ZnInGaO4 (space group R3m), Rh on In's site by HSE06 -> PL band width W(300 K) for electron capture by the +1 state 0.56 eV
AlIn₃As₄ (space group P4̄3m, No. 215), phosphorus substituting for aluminum (P_{Al}), atomically ordered alloy by HSE06 (remark: a charge may not be stable) -> emission linewidth at 300 K for hole capture by the +1 charge state 0.26 eV
YAl3N4 (space group Cm), Zn on Al's site, an ordered alloy, on the 2a site with 4 N neighbours at a mean 1.96 Å by HSE06 (remark: not checked against measurements) -> PL band width W(300 K) for electron capture by the 0 state 0.50 eV
hexagonal BN, bromine substituting for nitrogen (Br_{N}) by DD-RSH-CAM -> PL band width W(300 K) for electron capture by the +1 state 0.76 eV
YAG (Al₅Y₃O₁₂), molybdenum substituting for yttrium (Mo_{Y}) by DD-RSH-CAM -> emission linewidth at 300 K for hole capture by the 0 charge state 0.76 eV
InAl7N8 (space group Cm), Gd on In's site, an ordered alloy by DD-RSH-CAM -> PL band width W(300 K) for electron capture by the +1 state 0.60 eV
monoclinic HfO2 (space group P21/c), Ta on Hf's site by DD-RSH-CAM (remark: this method missed its lab check on levels) -> emission linewidth at 300 K for hole capture by the 0 charge state 0.68 eV
monoclinic Ga₂O₃, silver in an interstitial position (Agᵢ) by HSE06 (remark: a lower state may be missing; this method missed its lab check on levels) -> PL band width W(300 K) for electron capture by the +2 state 0.63 eV
wurtzite CdS (space group P6₃mc, No. 186), antimony substituting for sulfur (Sb_{S}) by HSE06 (remark: not checked against measurements) -> PL band width W(300 K) for electron capture by the 0 state 0.37 eV
tetragonal rutile SnO₂, silicon substituting for tin (Si_{Sn}) by DD-RSH-CAM -> PL band width W(300 K) for electron capture by the +1 state 0.75 eV
α-Al2O3 (space group R-3c), interstitial N by DD-RSH-CAM (remark: a lower state may be missing; this method missed its lab check on levels) -> emission linewidth at 300 K for hole capture by the -1 charge state 1.03 eV
alpha-GeSe, ruthenium substituting for germanium (Ru_{Ge}) by HSE06 (remark: a charge may not be stable) -> emission linewidth at 300 K for hole capture by the -1 charge state 0.35 eV
sphalerite ZnTe, antimony substituting for tellurium (Sb_{Te}) by HSE06 (remark: not converged with the cell's size; not checked against measurements) -> PL band width W(300 K) for electron capture by the 0 state 0.25 eV
cubic Dy₂O₃, titanium substituting for dysprosium (Ti_{Dy}), 8a site, CN = 6 (O), d_avg = 2.28 Å by DD-RSH-CAM (remark: this method missed its lab check on levels) -> emission linewidth at 300 K for hole capture by the 0 charge state 0.74 eV
zinc-blende CdTe, vanadium substituting for cadmium by DD-RSH-CAM (remark: this method missed its lab check on levels) -> PL band width W(300 K) for electron capture by the +1 state 0.31 eV
HfZrO4 (space group Cmmm), interstitial As by DD-RSH-CAM (remark: a lower state may be missing; a charge may not be stable; this method missed its lab check on levels) -> emission linewidth at 300 K for hole capture by the -4 charge state 0.52 eV